First-principles data

BaCuScTe2S (Cmcm) was studied in HSE06+D3, where its net spin moment equals 0.00 Bohr magnetons per atom.
Nb8Mo2Co2Pt3 (Pm) was studied in r2SCAN, where its net spin moment equals 0.00 Bohr magnetons per atom.
BiV3O9 (C2/m) was studied in r2SCAN, where its net spin moment equals 0.00 Bohr magnetons per atom.
Within PBEsol, YHf2N3 (P-3m1) is found to have a net spin moment of 0.00 Bohr magnetons per atom.
MgTi4C3N2 (C2/m) was studied in r2SCAN, where its net spin moment equals 0.00 Bohr magnetons per atom.
LiAu5 (P6/mmm) was studied in r2SCAN, where its net spin moment equals 0.00 Bohr magnetons per atom.
Sr7Pd17 (P-43m) was studied in r2SCAN, where its net spin moment equals 0.00 Bohr magnetons per atom.
Ca2C (P42/mnm) was studied in r2SCAN, where its net spin moment equals 0.00 Bohr magnetons per atom.
Within r²SCAN+rVV10, Er6PtBr10 (P-1) (remark: 4f moments left out) is found to have a net spin moment of 0.00 Bohr magnetons per atom.
Within PBE0, CaLaBiO2F4 (I4mm) is found to have a net spin moment of 0.00 Bohr magnetons per atom.
V3W2Pb2 (I4/mmm) was studied in r2SCAN, where its net spin moment equals 0.00 Bohr magnetons per atom.
Mg6Ni13Rh3Si7 (R3m) was studied in r2SCAN, where its net spin moment equals 0.00 Bohr magnetons per atom.
Within r2SCAN, chalcopyrite In0.5Ga0.5P is found to have a net spin moment of 0.00 Bohr magnetons per atom.
AgAlS2 (Pna21) was studied in HSE06, where its net spin moment equals 0.00 Bohr magnetons per atom.
Within r2SCAN, ZnAu2SiSe4 (I-4) is found to have a net spin moment of 0.00 Bohr magnetons per atom.
Within r²SCAN+rVV10, CsCdAs (P63/mmc) is found to have a net spin moment of 0.00 Bohr magnetons per atom.